First-principles data

[RPBE on rescaled r2SCAN geometries] Cu (space group Fm-3m), Ni-O pair (Ni on Cu's site and interstitial O), 108-site supercell, 1.87 Å apart, sharing 4 host neighbours, O beside 5 Cu (remark: not checked against measurements): pair binding energy (positive when binding is favorable) = 0.052 eV